r²SCAN gives AsNThZn (space group #166) a volume of 19.5 Å^3/atom.
r²SCAN predicts that Er3Ru2GaGe2 (space group C2/m) has a bulk modulus B of 110 GPa.
the study of adsorption in HSE06 (starting from r²SCAN's structures) gives Ga₂MgP₄Si(102) surface (space group #121) (slab: large) a H adsorption energy (HSE06) of -0.18 eV.
r²SCAN+U gives Bi₂Mg₈O₁₁ (space group #2) a magnetic moment of 0.00 μB/atom.
r²SCAN+rVV10 gives Na2PaBr6 (space group Pnnm) a formation energy of -1.74 eV atom⁻¹.
G0W0 with spin-orbit coupling predicts that InS₃Si (space group #162) has a calculated band gap of 2.30 eV.
r²SCAN+rVV10 gives Ag2BeSiSe2S2 (space group Pc) a smallest principal value of the conduction-band effective mass tensor of 0.22 m0, a heaviest principal electron mass of 0.25 m0, an energy of the next band above the CBM at the same k-point, relative to the CBM of 0.61 eV, a closest approach in energy of the next band to the lowest conduction band in the vicinity of the CBM of 0.49 eV, an absolute CBM offset between spin channels of 0.00 eV and an effective hole mass mh* along the direction of smallest mass of 0.42 m0.
HSE06 gives Bi₁₂Ga₁₁MnO₄₈ (space group #65) a volume of 11.7 Å^3/atom.
r²SCAN gives H₁₀MgRb₂Si₂Zn₂(201̄) surface (space group #12) (remark: perhaps lowered by a distortion) a surface energy per unit area of 0.25 J m-2.
r²SCAN predicts that Ba₅F₂Nb₁₄O₂₃Sc₂ (space group #139) has a shear modulus of 97 GPa and a modulus of elasticity of 242 GPa.
r²SCAN predicts that LiV6O7 (space group R-3) has a formation energy of -2.34 eV atom⁻¹.
HSE06 predicts that InGaSbAs (space group Pna21) has a formation energy of -0.29 eV atom⁻¹.